Compound & Space group & Case & Method & Remark & Result \\
\hline
KRbAl2S4 & Pm & - & WC & - & formation energy per atom -1.29 eV per atom \\
Al$_{2}$GaBAs$_{4}$ & Pmm2 & - & PBEsol & doubtful & average electronic part of the relative permittivity 11.72; average lattice thermal conductivity at 300 K 28.81 W/(m K); Tr(κ$_{L}$)/3 at 300 K with zero isotopic mass variance 29.16 W/(m K); zero-frequency electronic refractive index (directional average) 3.424 \\
SnSb2Te4 & R-3m & +1.2% biaxial strain in the (0001) plane & LDA & - & lowest Γ-point phonon frequency excluding acoustic modes (imaginary reported as negative) 38.73 cm⁻¹ \\
MoLi$_{3}$S$_{3}$F$_{3}$ & R3 & - & LDA & doubtful: it includes the strain energy of another functional's geometry & formation energy per atom -1.86 eV per atom \\
MnBaP & P4/nmm & - & HSEsol & doubtful: it relaxed to a cell whose proportions differ from the given one's by over 8% & calculated bandgap energy 0.00 eV \\
Bi$_{4}$Se$_{3}$O$_{4}$ & Amm2 & - & DD-RSH-CAM & - & calculated bandgap energy 1.22 eV \\
Bi$_{2}$O$_{2}$S & P$\bar{3}$m1 & +2% (0001) biaxial strain, out-of-plane dimension fixed & HSE06 & - & avg. NN distance r$_{NN}$ 2.438 Å; shortest center-to-vertex distance in the Bi coordination polyhedron 2.296 Å; first-shell Bi bond distance (max.) 2.423 Å \\
BeLiP & P6$_{3}$/mmc & - & HSE06 & - & calculated minimum vertical band gap 2.705 eV \\
AuNi$_{7}$ & Fm$\bar{3}$m & - & SCAN & - & calculated bandgap energy 0.00 eV \\
TlHI2 & I4/mcm & - & r²SCAN & - & atomic volume 33.8 Å3/atom \\
Zn$_{2}$HgCdMg$_{2}$Te$_{6}$ & P2 & - & r²SCAN & - & hole effective mass (harmonic mean over directions) 0.390 m₀; ω$_{max}$(Γ) of the simulation cell 264.3 cm⁻¹; ΔE$_{mix}$ vs. P2 MgCdZnTe$_{3}$ and P2 MgHgZnTe$_{3}$ -0.018 meV atom⁻¹ \\
MgHgS2 & Pmn21 & - & PBEsol & doubtful & average electronic part of the relative permittivity 6.447; zero-frequency electronic refractive index (directional average) 2.539 \\
Cu$_{2}$YBaGe$_{2}$ & P$\bar{3}$m1 & - & PBEsol & - & K$_{0}$ 69 GPa \\
Sc4GaPS2 & P2/m & - & r²SCAN & - & electron-phonon interaction constant lambda 0.180; electron mean free path λ (300 K) 12.68 nm \\
AlGaSc$_{2}$N$_{4}$ & P3m1 & - & LDA+SOC & - & Debye temperature from elastic constants 573.5 K \\
rhombohedral Al$_{4}$C$_{3}$ & R$\bar{3}$m & biaxial ε$_{∥}$ = -1%, (10$\bar{1}$0) plane & LAK & - & calculated minimum vertical band gap 2.575 eV \\